## Ga3P2Sb [P3m1]
GGA-PBEsol results
lattice constant a: 4.002 Å
c lattice constant: 9.848 Å

## W2MoSi4Ge2 [#5]
GGA-PBE results
lattice constant a: 4.684 Å
b-axis lattice constant: 8.151 Å
c lattice constant: 6.700 Å
calculated density: 9.364 g cm⁻³
nearest-neighbor distance averaged over all atoms: 2.587 Å
β (conventional cell): 90.20 °

## Mn-Fe-Al compound MnFe2Al [#139], Cr_Mn, 1/8 substitution
GGA-PBEsol results
lattice constant a: 3.953 Å
c lattice constant: 5.609 Å
average bond length at the dopant site (8 nearest neighbors): 2.404 Å
relative change in volume per atom: 0.039 %

## SnSi3C4 [#160], In_Sn, 1/4 substitution
GGA-PBE results
lattice constant a: 3.211 Å
c lattice constant: 32.02 Å
average bond length at the dopant site (4 nearest neighbors): 2.149 Å
relative change in volume per atom: -0.186 %

## TaGe2 [P6222]
GGA-PBE results
lattice constant a: 5.005 Å
c lattice constant: 6.803 Å
calculated density: 11.01 g cm⁻³
nearest-neighbor distance averaged over all atoms: 2.683 Å
separation of the closest pair of atoms: 2.678 Å
experiment: a = 4.943 Å (CrSi2 type), density = 11.392 g/cm³ (CrSi2 type, X-ray density)

## Co3Se4, (001) film, about 11 Å thick
GGA-PBEsol results
lattice constant a: 3.518 Å
b-axis lattice constant: 11.53 Å
nearest-neighbor distance averaged over all atoms: 2.270 Å
vertical height h between the lowest and highest atoms: 9.827 Å

## silicon (Si) [#141], ε_biaxial = -0.8%, strain plane (001)
GGA-PBEsol results
lattice constant a: 3.822 Å
c lattice constant: 5.459 Å

## Ru-Rh-Pt compound Ru2RhPt [#25], Au_Ru (next to 2 Pt, 4 Rh and 6 Ru), Au doping level: 12.5%
GGA-PBEsol results
lattice constant a: 2.727 Å
b-axis lattice constant: 4.378 Å
c lattice constant: 4.701 Å
average bond length at the dopant site (12 nearest neighbors): 2.758 Å
relative change in volume per atom: 1.728 %

## GeSiO4 [#65], In_Si, 1/4 substitution
GGA-PBEsol results
lattice constant a: 6.302 Å
b-axis lattice constant: 6.220 Å
c lattice constant: 2.863 Å
average bond length at the dopant site (6 nearest neighbors): 2.068 Å
relative change in volume per atom: 7.493 %

## Y-Sc-Cu compound Y3ScCu4 [#229]
GGA-PBE results
lattice constant a: 6.861 Å

## boron arsenide (BAs), two-dimensional crystal
r²SCAN results
lattice constant a: 3.369 Å
vertical height h between the lowest and highest atoms: 0.000 Å

## L10 TiGa [P4/mmm]
GGA-PBEsol results
lattice constant a: 2.780 Å
c lattice constant: 3.903 Å
calculated density: 6.474 g cm⁻³
nearest-neighbor distance averaged over all atoms: 2.770 Å
separation of the closest pair of atoms: 2.770 Å

## cesium lead oxide (Cs2PbO3) [#36], Sn_Pb, 1/6 substitution
GGA-PBEsol results
lattice constant a: 11.29 Å
b-axis lattice constant: 7.723 Å
c lattice constant: 6.043 Å
average bond length at the dopant site (5 nearest neighbors): 2.066 Å
relative change in volume per atom: -0.921 %

## silver copper indium telluride (AgCuIn2Te4) [#82], Cd_In (site 1 of 2), 1/8 substitution
GGA-PBE results
lattice constant a: 6.409 Å
c lattice constant: 12.76 Å
average bond length at the dopant site (4 nearest neighbors): 2.836 Å
relative change in volume per atom: -0.700 %

## Al3PAs2 [P3m1], Te substituting for P, under +1.2% of biaxial strain in the (0001) plane ({111} on the underlying cubic axes), 1 in 4
GGA-PBEsol results
lattice constant a: 4.015 Å
c lattice constant: 9.747 Å
average bond length at the dopant site (4 nearest neighbors): 2.714 Å
relative change in volume per atom: 0.992 %

## Pb4S3Se [Pmmm]
r²SCAN results
lattice constant a: 4.261 Å
b-axis lattice constant: 6.028 Å
c lattice constant: 8.526 Å
calculated density: 7.614 g cm⁻³
nearest-neighbor distance averaged over all atoms: 2.993 Å
S–neighbour distance averaged over the 6 closest atoms: 3.004 Å